C15 Rh2Sr by PBEsol → magnetic moment 0.00 Bohr magnetons per atom
BiYOSe2 in P-3m1 by r2SCAN+rVV10 → magnetic moment 0.00 Bohr magnetons per atom
zinc-blende InSb in F-43m by r²SCAN → magnetic moment 0.00 Bohr magnetons per atom
Bi2Th3O7Se2 in R-3m by r2SCAN+rVV10 → magnetic moment 0.00 Bohr magnetons per atom
LiI·6H2O in R-3 by r2SCAN+D3 → magnetic moment 0.00 Bohr magnetons per atom
Mg2Sr2LiN3 in P6_3/mmc by PBE → magnetic moment 0.00 Bohr magnetons per atom
CaRu2Os2B4 in P-4 by PBE → magnetic moment 0.00 Bohr magnetons per atom
Bi3La5 in P6_3/mcm by PBE → magnetic moment 0.00 Bohr magnetons per atom
Li3B2O4F in Amm2 by r²SCAN → magnetic moment 0.00 Bohr magnetons per atom
IrTeBr in F-43m by PBE → magnetic moment 0.00 Bohr magnetons per atom
Al2AgRbS4 in I-4 by r2SCAN+rVV10 → magnetic moment 0.00 Bohr magnetons per atom
Ti3NiS6 in R-3 by r²SCAN → magnetic moment 0.03 Bohr magnetons per atom
double perovskite UNiSr2O6 by r2SCAN+U → magnetic moment 0.00 Bohr magnetons per atom
Na3OCl in Pm-3m by HSE06 → magnetic moment 0.00 Bohr magnetons per atom
CaHfB2O6 in P6_3/m by r²SCAN → magnetic moment 0.00 Bohr magnetons per atom
CaVHO2 in P4/mmm by r²SCAN → magnetic moment 0.00 Bohr magnetons per atom
PbO in Aem2 by optB86b-vdW → magnetic moment 0.00 Bohr magnetons per atom
RuK2SbO6 in P4/mmm by r²SCAN → magnetic moment 0.00 Bohr magnetons per atom
InCu4Gd in F-43m by r2SCAN+rVV10 → magnetic moment 0.00 Bohr magnetons per atom
Pt2Ni3Y in P6/mmm by r²SCAN → magnetic moment 0.32 Bohr magnetons per atom
ScLiSi in P-62m by r²SCAN → magnetic moment 0.00 Bohr magnetons per atom
AgAlO2 in Pna21 by r2SCAN+rVV10 → magnetic moment 0.00 Bohr magnetons per atom
B2 CoFe by PBE → magnetic moment 2.27 Bohr magnetons per atom; vs measured: saturation moment per atom = 2.35 μB (CuZn type, 0 K, ordered state)
WLiCl6 in R3 by r²SCAN (remark: the magnetic order is undecided) → magnetic moment 0.12 Bohr magnetons per atom